DFT results

| compound | case | method | remark | result |
|---|---|---|---|---|
| bare Al(111) | C atom (in CO; bonded to O, and to Al of the surface) of the adsorbed product of the step CCTBA → CO* + C11H10Co2O5* (CCTBA dissociates at its Co-C bond), coverage 0.91 per nm² | r2SCAN+rVV10 | the product may have lower forms | C–O bond length 1.14 Å; length of the C-Al bond to the substrate 2.01 Å; height above the topmost non-hydrogen atom of the adsorbate-free surface 2.0 Å |
| bare C54-TiSi2(001) | C atom (bonded to O and S, and to Si and Ti of the surface) of intact adsorbed COS, coverage 0.64 per nm² | r2SCAN+rVV10 | the thin slab distorts; the surface is metastable, as it has a lower form; partly dissociated, with a bond stretched by over 18% | C–O bond length 1.31 Å; C–S bond length 1.88 Å; length of the C-Si bond to the substrate 1.87 Å; length of the C-Ti bond to the substrate 2.20 Å; height above the topmost non-hydrogen atom of the adsorbate-free surface 1.2 Å |
| clean m-HfO₂(1̄11) | C atom (in C11H10Co2O5; bonded to O and Co, and to Hf of the surface) of the adsorbed product of the step CCTBA → CO* + C11H10Co2O5* (CCTBA dissociates at its Co-C bond), areal coverage of 0.76 per square nanometer | r2SCAN+rVV10 | the product may have lower forms | C–O bond length 1.15 Å; C–Co bond length 1.78 Å; length of the C-Hf bond to the substrate 2.82 Å; height above the topmost non-hydrogen atom of the adsorbate-free surface 1.7 Å |